Calculated properties

dissociative electron attachment to gas-phase YCl3(CO) yielding Cl⁻ and YCl2(CO) was studied in CCSD(T)//ωB97X-D3(BJ) (remark: not checked against measurements), where its 0 K thermochemical threshold energy equals 1.71 eV.

Within ωB97M-V//ωB97X-D3(BJ), the electron-induced ion-pair dissociation of gaseous PH2(SiH3) into SiH3⁺ and PH2⁻ (remark: not checked against measurements) is found to have a 0 K thermochemical threshold energy of 9.81 eV.

Within r²SCAN-D4//ωB97X-D3(BJ), the gas-phase ion-pair dissociation e⁻ + CoCl2(C2H4) → CoCl(C2H4)⁺ + Cl⁻ + e⁻ (remark: not checked against measurements) is found to have a 0 K thermochemical threshold energy of 7.72 eV.

the electron-induced loss of a singly charged chlorine cation from gas-phase ReCl4 leaving neutral ReCl3 and 2 free electrons was studied in CCSD(T)//ωB97X-D3(BJ) (remark: not checked against measurements), where its 0 K thermochemical threshold energy equals 16.03 eV.